First-principles data

Within rev-vdW-DF2, Ni(CH3CH(CH3)NCHCHNC(CH3)CH3) adsorbed on Ni/Si-terminated NiSi(111) is found to have a minimum bond length from adsorbed-species nickel to surface silicon of 2.20 Å, a nearest-neighbour distance from adsorbate Ni to surface Ni of 2.60 Å, a minimum bond length from adsorbed-species carbon to surface silicon of 1.99 Å, a minimum bond length from adsorbed-species nitrogen to surface silicon of 1.82 Å, a longest C-C bond length in the adsorbate of 1.53 Å and a longest C-N bond length in the adsorbate of 1.52 Å.
the aqueous cleavage of the Si-O bond of Si(C3H7)(OH)2-OSiH3 (a cluster model of a low-k film or a silane's monolayer) by HF with H3O⁺ (3 further explicit waters, etchant at 1 mol/L, its parts already together, associative path) was studied in r2SCAN-D4/SMD//B3LYP-D4 (remark: this method missed its lab check), where its G(reactant complex) − G(separated reactants) at 25 °C equals 20.6 kJ/mol, its free energy of activation from the separated reactants to the first transition state at 25 °C (Si–F bond formation with 3 hydrogen transfers) equals 66.6 kJ/mol, its ΔG(INT1, adduct) at 25 °C relative to separated reactants equals 31.3 kJ/mol, its Gibbs free energy change from the isolated reactants to the second transition state (involving 2 H transfers) at 25 °C equals 51.5 kJ/mol, its relative free energy at 25 °C of the adduct formed as the second intermediate, with the sum of the isolated reactants set to zero equals 55.3 kJ/mol and its Gibbs free energy change from the separated reactants to the product complex at 25 °C equals 5.4 kJ/mol.